Relaxed structures from a DFT study of an ordered monolayer of the amine C8H19N (R-NH2 → RNH2*, R = octyl) on bare β-Ga2O3(010)

They can include metastable forms, forms that only their symmetry keeps from distorting, and reference structures, such as a clean host or a free molecule. Many lattices were held, and may come from another functional. Learned potentials proposed many of the starting structures, and made any amorphous part.

A slab (24 C, 24 Ga, 57 H, 3 N and 36 O atoms), relaxed in rev-vdW-DF2 with the first 20 atoms held:
144
Lattice="2.8843 11.8541 0 -5.7975 0 0 0 0 42" pbc="T T F"
O -4.342 0.069 1.014
O -4.298 3.641 1.036
O -1.664 3.983 1
O -1.263 7.878 1
O 1.372 8.219 1.035
O 1.416 11.791 1.014
Ga -4.383 1.8 1.404
Ga -0.049 4.481 1.366
Ga -2.877 7.38 1.366
Ga 1.456 10.06 1.404
Ga -1.458 0.983 2.488
Ga -2.792 4.064 2.471
Ga -0.135 7.796 2.471
Ga -1.469 10.877 2.488
O 0.099 5.854 2.574
O -3.025 6.006 2.574
O 0.068 2.008 2.723
O -2.979 2.07 2.684
O 0.053 9.79 2.684
O -2.995 9.852 2.723
O -1.488 0.005 4.116
O -1.66 4.097 4.111
O -1.318 7.784 4.116
O -1.406 11.845 4.117
O -4.289 3.895 4.198
Ga -0.04 4.962 4.239
Ga -2.955 6.939 4.221
O 1.273 7.966 4.153
Ga 1.53 9.94 4.215
Ga -4.471 1.912 4.306
Ga -1.502 1.035 5.659
O -3.029 2.06 5.65
Ga -2.843 4.009 5.662
Ga -0.209 7.845 5.7
O 0.107 9.785 5.711
O -3.027 9.886 5.68
Ga -1.454 10.894 5.675
O -2.989 5.958 5.777
O -0.008 5.954 5.804
O 0.184 1.742 5.866
O -1.575 3.928 7.149
Ga 1.567 9.957 7.153
O 1.213 11.817 7.182
O -4.341 3.793 7.276
O 1.25 7.986 7.309
O -1.492 8.133 7.262
Ga -0.017 4.933 7.386
Ga -2.916 6.901 7.381
O -1.46 11.51 7.428
Ga -4.684 1.758 7.588
Ga -1.678 9.844 8.349
Ga -2.808 3.979 8.592
O -3.168 2.074 8.746
Ga -1.72 0.911 8.771
O -3.136 5.812 8.821
O -0.253 5.936 8.902
O 2.38 9.925 8.857
O -0.13 1.749 8.994
Ga 0.28 7.658 8.976
O -0.443 9.269 9.548
H -0.739 3.222 9.719
H -3.545 8.544 10.019
H 0.502 10.647 10.016
H -1.032 4.842 10.079
N -1.441 3.885 10.152
H -3.525 6.844 10.169
H -4.375 0.027 10.28
N 0.602 11.647 10.345
N 1.739 7.716 10.402
C -3.564 0.156 11.015
H 1.381 11.662 11.015
H -3.56 1.23 11.251
H -1.563 2.313 11.521
H -3.834 3.435 11.48
C -1.67 3.414 11.526
H -0.659 7.316 11.76
C 1.414 7.91 11.822
H 1.149 8.971 11.969
H -0.758 10.096 11.981
C -3.016 3.769 12.149
H 0.466 5.978 12.071
H -0.861 3.792 12.181
H -3.039 10.927 12.193
H -3.113 4.867 12.251
C 0.261 7.038 12.312
C -0.899 11.157 12.258
H -3.484 7.717 12.441
C -2.278 11.315 12.898
H -0.124 11.407 13.009
H -5.393 0.533 13.064
H -2.934 2.004 13.389
C -3.126 3.089 13.517
H 0.516 2.924 13.588
C 0.047 7.209 13.816
H -2.078 6.791 13.874
H -0.069 8.285 14.049
H -2.154 9.482 14.032
H -1.054 5.371 14.129
C -4.457 3.26 14.245
H -2.311 3.457 14.169
H 1.269 10.28 14.222
C -2.384 10.55 14.219
C -1.152 6.445 14.377
H 0.963 6.885 14.35
H -4.639 4.333 14.451
C 2.053 10.656 14.905
H -1.599 10.914 14.909
H 1.815 11.723 15.092
H -4.303 1.399 15.333
C -4.499 2.468 15.553
H -0.856 2.28 15.66
C -1.3 6.608 15.89
H -3.429 6.226 16.009
H -3.627 8.808 16.024
H -1.384 7.684 16.137
H -3.669 2.798 16.206
H -2.423 4.788 16.227
H -0.171 9.663 16.249
C 1.975 9.881 16.221
C -0.019 2.589 16.318
H -0.372 6.258 16.381
C -2.495 5.863 16.483
H -0.203 3.653 16.569
C 0.625 10.025 16.925
H -3.014 10.218 16.9
H 0.417 11.099 17.094
H 0.131 0.692 17.34
C -0.051 1.753 17.598
H -2.221 1.566 17.735
C -2.609 6.013 18.001
H 0.719 8.191 18.103
H 1.042 5.646 18.154
H -5.01 2.055 18.252
H -2.672 7.088 18.256
C 0.551 9.271 18.251
C -1.369 1.879 18.362
H -3.755 4.193 18.371
H -1.679 5.644 18.472
C -3.812 5.272 18.586
H -1.549 2.923 18.669
H -0.432 9.392 18.734
H 1.318 9.633 18.956
H -1.376 1.257 19.27
H -3.874 5.394 19.679

A slab (24 C, 24 Ga, 57 H, 3 N and 36 O atoms), relaxed in rev-vdW-DF2 with the first 20 atoms held:
144
Lattice="2.8843 11.8541 0 -5.7975 0 0 0 0 42" pbc="T T F"
O -4.342 0.069 1.014
O -4.298 3.641 1.036
O -1.664 3.983 1
O -1.263 7.878 1
O 1.372 8.219 1.035
O 1.416 11.791 1.014
Ga -4.383 1.8 1.404
Ga -0.049 4.481 1.366
Ga -2.877 7.38 1.366
Ga 1.456 10.06 1.404
Ga -1.458 0.983 2.488
Ga -2.792 4.064 2.471
Ga -0.135 7.796 2.471
Ga -1.469 10.877 2.488
O 0.099 5.854 2.574
O -3.025 6.006 2.574
O 0.068 2.008 2.723
O -2.979 2.07 2.684
O 0.053 9.79 2.684
O -2.995 9.852 2.723
O -4.322 0 4.121
O -1.518 0.015 4.114
O -1.609 4.079 4.121
O -1.272 7.762 4.107
Ga -4.451 1.919 4.211
O -4.197 3.896 4.154
Ga 0.029 4.92 4.216
Ga -2.89 6.896 4.241
O 1.362 7.966 4.201
Ga 1.548 9.949 4.312
O 0.097 9.798 5.642
Ga -1.458 0.966 5.669
O 0.11 1.98 5.678
O -3.021 2.076 5.707
Ga -2.716 4.021 5.708
Ga -0.095 7.857 5.655
Ga -1.427 10.824 5.67
O -2.915 5.914 5.813
O 0.068 5.907 5.767
O -3.119 10.132 5.879
Ga -4.468 1.9 7.139
O -1.352 7.946 7.146
O -4.132 0.038 7.194
O -1.423 3.728 7.277
O -4.15 3.874 7.315
O 1.419 8.095 7.297
O -1.459 0.354 7.421
Ga 0.013 4.955 7.363
Ga -2.911 6.944 7.392
Ga 1.746 10.132 7.614
Ga -1.223 2.009 8.345
Ga -0.108 7.916 8.584
O -5.28 1.921 8.831
O 0.209 6.067 8.782
O 0.217 9.833 8.766
Ga -1.257 10.984 8.812
O -2.673 5.923 8.901
Ga -3.164 4.182 8.995
O -2.825 10.117 9.03
O -2.447 2.559 9.57
H -1.921 7.026 9.904
H -2.078 8.7 9.937
H 0.665 3.282 9.992
H 0.561 4.993 9.953
H -3.132 1.092 10.071
N -1.414 7.918 10.16
N -4.688 4.166 10.33
N -3.553 0.185 10.435
H 0.101 11.483 10.833
H -5.253 1.238 10.958
C -4.525 0.6 11.481
H -2.88 10.688 11.467
C -1.063 7.898 11.588
C -4.614 4.197 11.796
H -0.291 7.125 11.759
H -0.615 8.868 11.872
H -0.651 3.079 12
H -0.864 4.826 12.04
H -4.189 5.167 12.109
H -2.703 6.619 12.087
H -3.095 8.338 12.133
H -3.991 1.23 12.218
H -3.92 3.414 12.15
C -2.376 11.336 12.209
C -0.208 4.01 12.403
C -2.316 7.603 12.414
H -1.2 0.711 12.571
H -1.664 10.708 12.78
C -0.481 0.112 13.165
H 1.072 10.269 13.44
H 0.043 0.843 13.815
C -0.227 3.972 13.928
C -2.151 7.605 13.931
H -2.072 2.853 14.077
H -2.283 4.605 14.135
C 1.63 10.998 14.062
H -1.377 6.874 14.238
H 1.539 7.967 14.23
H 0.43 3.156 14.29
H 0.204 4.909 14.332
H -3.8 6.267 14.341
H -1.787 8.595 14.266
H -2.947 0.455 14.371
C -1.635 3.782 14.492
C -3.479 7.287 14.625
H 2.342 10.405 14.669
C 0.666 11.744 14.988
H -0.678 10.101 15.443
H -1.646 0.655 15.551
C -1.676 3.725 16.017
C -0.096 10.872 15.985
H -3.554 2.664 16.144
C -3.447 7.403 16.147
H -4.642 0.378 16.231
H -3.71 4.418 16.259
H 0.239 7.836 16.328
H -1.039 2.89 16.369
H -1.218 4.646 16.429
H -3.092 8.415 16.423
C -3.085 3.565 16.583
H 0.643 6.133 16.555
H -2.703 6.697 16.564
H 0.626 10.322 16.621
C 0.984 7.16 16.791
C -1.032 11.694 16.874
H -3.322 0.622 17.381
H -2.425 10.113 17.443
C -1.785 10.874 17.918
C -3.119 3.462 18.109
H -4.992 2.354 18.27
C 0.971 7.359 18.306
H -2.475 2.622 18.431
H 0.615 4.117 18.372
H -2.664 4.372 18.544
H -1.161 7.788 18.48
H 1.306 8.388 18.539
H -2.432 11.512 18.542
H -1.087 10.347 18.59
C -4.532 3.276 18.662
H -0.743 6.081 18.743
H -4.082 6.686 18.772
C -0.407 7.116 18.922
H -4.535 3.213 19.761
H -0.404 7.282 20.01

A slab (24 C, 24 Ga, 57 H, 3 N and 36 O atoms), relaxed in rev-vdW-DF2 with the first 20 atoms held:
144
Lattice="2.8843 11.8541 0 -5.7975 0 0 0 0 42" pbc="T T F"
O -4.342 0.069 1.014
O -4.298 3.641 1.036
O -1.664 3.983 1
O -1.263 7.878 1
O 1.372 8.219 1.035
O 1.416 11.791 1.014
Ga -4.383 1.8 1.404
Ga -0.049 4.481 1.366
Ga -2.877 7.38 1.366
Ga 1.456 10.06 1.404
Ga -1.458 0.983 2.488
Ga -2.792 4.064 2.471
Ga -0.135 7.796 2.471
Ga -1.469 10.877 2.488
O 0.099 5.854 2.574
O -3.025 6.006 2.574
O 0.068 2.008 2.723
O -2.979 2.07 2.684
O 0.053 9.79 2.684
O -2.995 9.852 2.723
O -4.324 0.003 4.128
O -1.508 0.002 4.096
O -1.624 4.067 4.117
O -1.28 7.783 4.103
O -4.223 3.891 4.153
Ga 0.005 4.927 4.224
Ga -2.9 6.921 4.227
O 1.333 7.964 4.179
Ga -4.478 1.916 4.263
Ga 1.553 9.94 4.299
Ga -1.453 0.985 5.62
O -3.024 2.069 5.728
Ga -2.796 4.028 5.655
Ga -0.105 7.855 5.655
O 0.115 9.822 5.684
Ga -1.438 10.839 5.677
O 0.118 1.976 5.767
O -2.949 5.928 5.782
O 0.011 5.906 5.776
O -3.08 10.017 5.829
O -1.366 7.936 7.141
O -4.22 0.029 7.235
O -4.262 3.916 7.215
O 1.337 8.032 7.246
O -1.474 0.204 7.311
Ga -4.431 1.922 7.334
O -1.556 3.795 7.32
Ga -0.068 4.961 7.385
Ga -2.936 6.964 7.359
Ga 1.651 10.052 7.505
Ga -1.354 1.839 8.248
Ga -0.16 7.839 8.597
Ga -3.091 4.189 8.725
Ga -1.352 10.808 8.734
O 0.173 9.761 8.778
O 0.276 2.053 8.904
O -2.963 2.259 8.95
O -2.703 5.964 8.87
O 0.169 6.005 8.861
O -2.907 9.92 8.919
H -2.201 8.568 9.835
H -3.827 1.073 10.015
H 0.836 4.985 10.015
N -1.441 7.948 10.227
H -1.821 6.985 10.253
N -4.02 0.111 10.387
H -4.776 3.349 10.448
N -4.291 4.258 10.404
H -0.212 0.569 10.735
H -0.283 11.643 10.862
C -5.196 0.081 11.292
H 1.02 7.626 11.321
H -0.612 9.532 11.281
H -1.673 3.965 11.44
H -2.606 10.883 11.445
H -3.378 5.769 11.481
C -0.944 8.502 11.491
C -3.697 4.728 11.661
C 0.235 7.75 12.092
C -2.5 3.928 12.177
H -1.761 8.569 12.238
H -2.767 2.861 12.295
H -0.075 6.732 12.394
H -4.749 1.851 12.458
H -4.466 4.767 12.457
C -4.955 0.777 12.627
H -2.869 0.217 12.901
H 1.205 9.485 12.925
H -0.1 0.735 13.207
C 0.793 8.522 13.289
H -1.737 5.566 13.354
H -3.114 7.471 13.433
C -3.83 0.154 13.453
C -2.052 4.517 13.518
H -0.039 3.706 13.616
H -1.148 10.928 13.588
H -0.04 8.792 13.969
C 1.865 7.798 14.1
H -2.932 4.581 14.189
C -0.935 3.784 14.26
H -1.245 2.745 14.48
H 1.443 6.871 14.536
H -3.47 1.895 14.683
C -3.64 0.81 14.818
H -2.943 9.601 14.768
H -1.549 0.289 15.03
C -3.366 8.678 15.215
H -0.283 5.549 15.317
H -4.578 0.722 15.4
H -1.447 7.702 15.441
C -2.486 0.21 15.618
C -0.575 4.508 15.56
H -4.341 3.792 15.778
H 0.225 10.979 15.756
H 1.601 9.018 15.863
C -2.301 8.005 16.077
H -1.487 4.598 16.183
C 0.535 3.864 16.387
H -2.706 7.065 16.504
H 0.259 2.822 16.642
H -2.102 1.955 16.833
H -1.458 9.865 16.782
C -2.286 0.873 16.979
H -0.209 0.311 17.198
C -1.801 8.904 17.21
H 1.092 5.687 17.4
H 0.191 8.034 17.398
H -3.225 0.803 17.562
C 0.838 4.644 17.668
C -1.142 0.27 17.793
H -2.888 4.012 17.932
H -2.65 9.156 17.872
C -0.679 8.274 18.033
H 1.541 11.051 17.963
H -0.084 4.708 18.278
C -3.831 4.042 18.503
H -1.011 7.334 18.503
H -4.065 3.007 18.804
H -0.335 8.948 18.834
H -0.701 2.044 18.986
C -0.93 0.975 19.133
H -3.649 4.625 19.419
H -0.101 0.529 19.703
H -1.836 0.917 19.758

A slab (16 C, 24 Ga, 38 H, 2 N and 36 O atoms), relaxed in rev-vdW-DF2 with the first 20 atoms held:
116
Lattice="2.8843 11.8541 0 -5.7975 0 0 0 0 42" pbc="T T F"
O -4.342 0.069 1.014
O -4.298 3.641 1.036
O -1.664 3.983 1
O -1.263 7.878 1
O 1.372 8.219 1.035
O 1.416 11.791 1.014
Ga -4.383 1.8 1.404
Ga -0.049 4.481 1.366
Ga -2.877 7.38 1.366
Ga 1.456 10.06 1.404
Ga -1.458 0.983 2.488
Ga -2.792 4.064 2.471
Ga -0.135 7.796 2.471
Ga -1.469 10.877 2.488
O 0.099 5.854 2.574
O -3.025 6.006 2.574
O 0.068 2.008 2.723
O -2.979 2.07 2.684
O 0.053 9.79 2.684
O -2.995 9.852 2.723
O -1.517 0.022 4.124
O -4.204 3.89 4.143
O -1.598 4.069 4.101
O -1.255 7.764 4.114
O -1.443 11.847 4.128
Ga -4.463 1.904 4.216
Ga 0.027 4.936 4.226
Ga -2.884 6.922 4.226
O 1.361 7.974 4.197
Ga 1.534 9.956 4.311
Ga -2.756 4.025 5.625
Ga -1.464 0.959 5.694
O 0.1 1.979 5.692
O -3.022 2.064 5.706
Ga -0.079 7.852 5.678
O 0.09 9.808 5.655
Ga -1.44 10.826 5.685
O -2.908 5.924 5.783
O 0.07 5.895 5.787
O -3.13 10.12 5.877
O -4.153 0.032 7.224
Ga -4.478 1.897 7.155
O -4.132 3.878 7.214
O -1.348 7.938 7.158
O -1.446 3.777 7.284
Ga -2.923 6.985 7.344
O 1.365 8.062 7.256
Ga 0.07 4.958 7.413
O -1.457 0.338 7.455
Ga 1.728 10.075 7.612
Ga -1.232 1.943 8.435
Ga -2.852 4.207 8.641
Ga -0.136 7.837 8.631
O 0.504 2.095 8.833
O 0.227 9.765 8.804
Ga -1.246 10.885 8.807
O -2.826 5.971 8.879
O 0.158 5.996 8.87
O -2.806 9.995 8.965
O -2.527 2.631 9.524
H -1.972 6.989 9.914
H -4.718 1.016 10.091
H -3.136 0.955 10.201
N -1.398 7.804 10.246
H -2.025 8.629 10.204
N -3.955 0.332 10.324
H -3.293 6.055 11.235
H -2.846 10.388 11.369
H -0.156 6.669 11.474
C -0.867 7.506 11.591
C -1.14 11.674 11.715
H -0.4 10.861 11.823
H -0.348 0.148 11.937
H 0.657 4.49 11.863
H -2.077 5.038 12.016
H -0.297 8.38 11.953
C -2.535 11.178 12.077
C -2.77 5.884 12.193
H -3.721 0.631 12.404
H -1.21 2.835 12.518
H -3.978 3.419 12.647
C -1.97 7.129 12.583
H -2.664 7.982 12.692
C -4.647 4.283 12.833
H 1.498 9.421 13.063
C -3.805 5.491 13.246
H -0.011 1.823 13.331
H 1.324 6.354 13.441
C -0.712 2.662 13.491
C -2.595 10.664 13.516
H -1.509 6.976 13.577
H -1.822 9.884 13.652
C 0.1 3.899 13.875
C 1.837 10.082 13.885
H 1.089 10.895 13.947
H -0.586 4.753 14.038
H -2.321 1.379 14.247
H -3.301 5.28 14.211
H -2.332 11.475 14.223
C -1.743 2.269 14.549
H 0.131 8.106 14.602
H -2.462 3.086 14.727
H 0.596 3.719 14.85
H -3.19 8.483 15.109
C 1.843 9.28 15.186
H -1.256 2.04 15.511
C 0.491 8.641 15.502
H -0.259 9.431 15.704
H 2.159 9.927 16.027
H -1.19 6.455 16.075
H 1.276 6.872 16.455
C 0.53 7.659 16.673
C -0.829 7.017 16.954
H -1.588 7.78 17.193
H 0.891 8.181 17.578
H -0.78 6.314 17.799

A slab (16 C, 24 Ga, 38 H, 2 N and 36 O atoms), relaxed in rev-vdW-DF2 with the first 20 atoms held:
116
Lattice="2.8843 11.8541 0 -5.7975 0 0 0 0 42" pbc="T T F"
O -4.342 0.069 1.014
O -4.298 3.641 1.036
O -1.664 3.983 1
O -1.263 7.878 1
O 1.372 8.219 1.035
O 1.416 11.791 1.014
Ga -4.383 1.8 1.404
Ga -0.049 4.481 1.366
Ga -2.877 7.38 1.366
Ga 1.456 10.06 1.404
Ga -1.458 0.983 2.488
Ga -2.792 4.064 2.471
Ga -0.135 7.796 2.471
Ga -1.469 10.877 2.488
O 0.099 5.854 2.574
O -3.025 6.006 2.574
O 0.068 2.008 2.723
O -2.979 2.07 2.684
O 0.053 9.79 2.684
O -2.995 9.852 2.723
O -1.514 0.022 4.127
O -4.2 3.89 4.145
O -1.6 4.072 4.101
O -1.26 7.759 4.11
O -1.443 11.847 4.127
Ga -4.459 1.902 4.217
Ga 0.029 4.931 4.214
Ga -2.885 6.912 4.24
O 1.366 7.973 4.199
Ga 1.54 9.956 4.317
Ga -2.752 4.024 5.629
O 0.086 9.797 5.637
Ga -1.457 0.951 5.702
O 0.105 1.979 5.694
O -3.015 2.059 5.704
Ga -0.08 7.854 5.664
Ga -1.432 10.825 5.682
O -2.893 5.928 5.811
O 0.083 5.902 5.763
O -3.128 10.139 5.893
O -4.137 0.032 7.219
Ga -4.469 1.895 7.154
O -4.113 3.879 7.214
O -1.339 7.949 7.159
O -1.446 3.778 7.279
O 1.404 8.078 7.273
Ga 0.076 4.938 7.367
Ga -2.902 6.976 7.396
O -1.446 0.339 7.468
Ga 1.79 10.078 7.656
Ga -1.217 1.948 8.44
Ga -2.842 4.229 8.647
Ga -0.106 7.839 8.601
O -5.279 2.093 8.829
O 0.187 5.997 8.793
O 0.264 9.772 8.808
Ga -1.189 10.914 8.815
O -2.779 5.987 8.955
O -2.75 10.023 9.024
O -2.515 2.645 9.522
H -3.259 1.173 10.116
H -4.808 0.861 10.238
H -1.761 6.967 10.21
N -3.9 0.37 10.328
H -1.857 8.628 10.288
N -1.197 7.831 10.351
H 0.871 6.266 10.777
H 1.092 10.727 11.218
C -0.393 7.8 11.6
H 0.322 8.64 11.555
C 0.362 6.48 11.732
C -0.782 11.702 11.696
H -3.078 5.102 11.817
H -1.377 10.781 11.821
H -1.615 0.503 11.904
H -0.367 5.657 11.862
C 0.688 11.417 11.984
H -4.052 0.58 12.428
H -1.049 7.966 12.476
H -1.287 3.636 12.794
H -4.276 4.28 12.815
C -3.588 5.148 12.799
H -3.723 7.308 12.769
C 1.39 6.44 12.86
H -3.247 9.607 12.9
C 0.833 10.818 13.388
H 0.108 9.99 13.496
H -5.199 2.186 13.731
C 2.225 10.282 13.718
H -2.842 11.111 13.743
C -1.748 3.697 13.8
H -2.439 2.834 13.868
C -2.551 4.994 13.911
H -1.857 5.857 13.888
H 0.903 6.535 13.852
H 0.538 11.572 14.144
H -1.836 8.302 14.501
C 0.135 2.257 14.73
H 0.031 4.419 14.794
H -0.522 1.379 14.855
C -0.658 3.557 14.864
H -3.053 5.035 14.898
H 1.503 8.712 15.008
C 2.26 9.518 15.042
C -2.175 8.907 15.366
H -4.858 2.185 15.479
H -1.423 9.711 15.489
H -1.116 3.614 15.869
H 1.951 10.191 15.866
H -0.48 6.775 16.043
H -2.936 7.221 16.477
C -2.18 8.018 16.61
C -0.816 7.39 16.895
H -0.05 8.164 17.068
H -2.51 8.61 17.483
H -0.844 6.74 17.784

A slab (16 C, 24 Ga, 38 H, 2 N and 36 O atoms), relaxed in rev-vdW-DF2 with the first 20 atoms held:
116
Lattice="2.8843 11.8541 0 -5.7975 0 0 0 0 42" pbc="T T F"
O -4.342 0.069 1.014
O -4.298 3.641 1.036
O -1.664 3.983 1
O -1.263 7.878 1
O 1.372 8.219 1.035
O 1.416 11.791 1.014
Ga -4.383 1.8 1.404
Ga -0.049 4.481 1.366
Ga -2.877 7.38 1.366
Ga 1.456 10.06 1.404
Ga -1.458 0.983 2.488
Ga -2.792 4.064 2.471
Ga -0.135 7.796 2.471
Ga -1.469 10.877 2.488
O 0.099 5.854 2.574
O -3.025 6.006 2.574
O 0.068 2.008 2.723
O -2.979 2.07 2.684
O 0.053 9.79 2.684
O -2.995 9.852 2.723
O -1.507 0.013 4.101
O -1.632 4.058 4.123
O -1.301 7.791 4.079
O -1.436 11.851 4.141
O -4.235 3.882 4.164
Ga -0.005 4.92 4.229
Ga -2.914 6.915 4.223
O 1.323 7.969 4.153
Ga -4.487 1.906 4.28
Ga 1.564 9.955 4.29
Ga -1.466 0.993 5.631
Ga -0.11 7.86 5.588
O -3.039 2.063 5.745
Ga -2.813 4.02 5.66
O 0.128 9.836 5.693
Ga -1.434 10.857 5.713
O 0.121 1.942 5.801
O -2.962 5.922 5.77
O -0.004 5.91 5.779
O -3.07 10.018 5.81
O -1.366 7.957 7.078
O 1.36 8.031 7.15
O -4.311 3.919 7.235
O -1.517 0.173 7.309
O -1.583 3.813 7.329
Ga -2.909 6.974 7.344
O -1.355 11.832 7.314
Ga -4.445 1.891 7.397
Ga -0.098 4.966 7.399
Ga 1.622 10.047 7.458
Ga -1.389 1.772 8.304
Ga -0.071 7.799 8.432
Ga -3.098 4.224 8.699
O 0.077 9.612 8.82
Ga -1.439 10.7 8.809
O -3.022 2.252 8.896
O -2.719 6.004 8.85
O 0.104 6.048 8.895
O -3.036 9.915 8.927
O 0.231 2.015 8.959
H -3.834 0.978 10
H 0.941 5.094 10.168
H 1.065 11.362 10.212
N -3.858 0.014 10.402
N -4.208 4.317 10.433
H -4.741 3.436 10.489
H -1.668 3.534 10.904
C 0.342 11.543 11.025
H -1.734 11.836 11.092
H -0.211 9.489 11.358
H 2.25 9.614 11.374
H -2.934 5.608 11.46
H -2.195 0.558 11.611
C -3.39 4.617 11.627
H -2.813 2.56 11.827
C -2.316 3.548 11.803
C 0.287 10.306 11.909
H 0.132 2.424 12.239
C 1.698 9.862 12.301
H -4.025 4.677 12.531
H 1.205 7.815 12.797
H -2.099 7.938 12.791
H -0.32 10.511 12.813
H 2.231 10.715 12.775
C -1.429 3.693 13.037
H -0.855 4.638 12.978
H -1.067 1.573 13.211
C -0.471 2.505 13.167
C 1.718 8.677 13.266
H -3.814 1.284 13.485
C -2.666 8.27 13.684
H -2.055 3.764 13.946
H -2.133 9.164 14.066
H 1.13 8.928 14.171
H -0.622 6.488 14.338
H -5.017 0.398 14.434
C -4.406 1.323 14.422
C 0.461 2.538 14.378
H -4.734 3.467 14.367
H -3.13 6.268 14.378
H -1.94 0.005 14.724
C -2.627 7.18 14.756
C -1.21 6.829 15.21
H -0.139 2.575 15.307
C -2.551 0.071 15.64
C -3.451 1.307 15.616
H -2.829 2.222 15.598
H -3.218 7.511 15.633
H -0.708 7.749 15.566
H -0.267 11.001 15.703
H -1.672 4.842 15.988
C -1.171 5.77 16.31
H -1.864 0.084 16.501
H -4.039 1.357 16.551
H -0.137 5.511 16.589
H -1.686 6.124 17.218

A slab (8 C, 24 Ga, 19 H, 1 N and 36 O atoms), relaxed in rev-vdW-DF2 with the first 20 atoms held:
88
Lattice="2.8843 11.8541 0 -5.7975 0 0 0 0 42" pbc="T T F"
O -4.342 0.069 1.014
O -4.298 3.641 1.036
O -1.664 3.983 1
O -1.263 7.878 1
O 1.372 8.219 1.035
O 1.416 11.791 1.014
Ga -4.383 1.8 1.404
Ga -0.049 4.481 1.366
Ga -2.877 7.38 1.366
Ga 1.456 10.06 1.404
Ga -1.458 0.983 2.488
Ga -2.792 4.064 2.471
Ga -0.135 7.796 2.471
Ga -1.469 10.877 2.488
O 0.099 5.854 2.574
O -3.025 6.006 2.574
O 0.068 2.008 2.723
O -2.979 2.07 2.684
O 0.053 9.79 2.684
O -2.995 9.852 2.723
O -1.495 0.016 4.141
O -1.629 4.073 4.087
O -1.319 7.806 4.099
O -1.413 11.839 4.118
O -4.252 3.887 4.16
Ga -0.012 4.941 4.229
Ga -2.941 6.936 4.225
O 1.293 7.981 4.152
Ga -4.482 1.901 4.291
Ga 1.556 9.961 4.257
Ga -2.813 4.011 5.604
Ga -0.15 7.841 5.62
Ga -1.492 1.012 5.713
O -3.047 2.039 5.704
O 0.117 9.796 5.746
Ga -1.447 10.871 5.667
O 0.156 1.822 5.817
O 0.018 5.942 5.777
O -2.967 5.95 5.772
O -3.036 9.92 5.758
O -1.546 3.932 7.101
O -4.292 3.846 7.173
O -1.414 8.011 7.243
O 1.331 7.975 7.225
O -1.597 0.005 7.299
Ga 1.573 9.96 7.31
Ga -0.012 4.921 7.38
Ga -2.915 6.876 7.412
O -1.401 11.681 7.358
Ga -4.554 1.834 7.472
Ga -2.855 4.06 8.459
Ga -1.559 10.188 8.476
Ga -0.032 7.672 8.564
Ga -1.51 1.12 8.813
O -3.017 2.226 8.801
O 0.069 1.943 8.902
O -2.928 5.815 8.906
O -0.014 5.921 8.916
O -3.234 9.878 8.916
O -0.027 9.464 9.108
H 1.069 10.84 10.129
H -3.911 0.325 10.405
N 1.043 11.829 10.454
H -4.952 2.162 10.986
H -1.036 0.1 11.081
H -0.382 4.241 11.087
H -1.724 6.353 11.066
C -3.115 0.295 11.17
H -2.41 2.327 11.25
H -3.72 4.297 11.492
H 0.743 6.419 11.544
H -0.625 8.611 11.536
C -3.054 1.663 11.853
H -0.462 11.34 11.882
C -4.44 2.313 11.954
H -2.338 8.572 12.022
C 0.017 4.469 12.094
C -1.349 6.62 12.071
C -4.401 3.819 12.224
C -1.344 8.142 12.232
C 0.03 5.988 12.273
H -5.043 1.808 12.735
H -2.572 1.576 12.845
H -0.679 4.016 12.827
H -2.064 6.18 12.792
H -3.97 4.03 13.222
H 0.416 6.242 13.28
H -1.052 8.435 13.255

A slab (8 C, 24 Ga, 19 H, 1 N and 36 O atoms), relaxed in rev-vdW-DF2 with the first 20 atoms held:
88
Lattice="2.8843 11.8541 0 -5.7975 0 0 0 0 42" pbc="T T F"
O -4.342 0.069 1.014
O -4.298 3.641 1.036
O -1.664 3.983 1
O -1.263 7.878 1
O 1.372 8.219 1.035
O 1.416 11.791 1.014
Ga -4.383 1.8 1.404
Ga -0.049 4.481 1.366
Ga -2.877 7.38 1.366
Ga 1.456 10.06 1.404
Ga -1.458 0.983 2.488
Ga -2.792 4.064 2.471
Ga -0.135 7.796 2.471
Ga -1.469 10.877 2.488
O 0.099 5.854 2.574
O -3.025 6.006 2.574
O 0.068 2.008 2.723
O -2.979 2.07 2.684
O 0.053 9.79 2.684
O -2.995 9.852 2.723
O -1.516 0.024 4.118
O -1.611 4.056 4.104
O -1.29 7.785 4.091
O -1.434 11.845 4.137
Ga -4.475 1.901 4.243
O -4.215 3.881 4.152
Ga 0.015 4.92 4.224
Ga -2.908 6.918 4.232
O 1.332 7.974 4.162
Ga 1.552 9.96 4.291
Ga -2.773 4.025 5.635
Ga -0.101 7.845 5.611
Ga -1.475 0.98 5.674
O 0.106 1.953 5.737
O -3.04 2.062 5.743
O 0.12 9.827 5.701
Ga -1.439 10.841 5.707
O -2.931 5.923 5.784
O 0.05 5.9 5.773
O -3.099 10.063 5.824
O -1.374 7.937 7.097
O -4.212 3.882 7.233
O 1.359 8.019 7.167
Ga -4.49 1.892 7.254
O -1.488 3.826 7.26
O -1.317 11.851 7.286
O -1.507 0.232 7.389
Ga 0.019 4.972 7.409
Ga -2.912 6.958 7.382
Ga 1.612 10.048 7.487
Ga -1.324 1.775 8.46
Ga -0.07 7.802 8.463
Ga -2.867 4.209 8.611
O 0.088 9.64 8.805
Ga -1.425 10.739 8.808
O 0.381 2.009 8.888
O -2.913 5.966 8.918
O 0.001 6.04 8.894
O -2.996 9.896 8.888
O -2.776 2.48 9.268
H -4.389 1.012 10.076
N -4.047 0.079 10.405
H -3.045 0.178 10.602
H -2.251 9.47 11.097
H -0.818 7.577 11.21
H 0.32 9.84 11.243
H 0.576 5.442 11.323
H 1.692 7.667 11.252
H -2.727 5.491 11.433
H 2.849 11.76 11.486
H -3.907 3.232 11.574
C -1.887 11.508 11.644
C -1.748 10.015 11.919
C 1.119 7.357 12.148
C -0.283 7.965 12.103
C -0.314 9.497 12.081
C 1.091 5.829 12.222
C -3.318 5.197 12.321
C -3.378 3.672 12.436
H -4.402 0.264 12.487
H -2.37 3.226 12.469
H -2.331 9.783 12.829
H -0.871 7.599 12.966
H 1.667 7.761 13.022
H 0.135 9.896 13.011
H 0.485 5.519 13.097
H -2.783 5.612 13.197
H -3.915 3.369 13.351
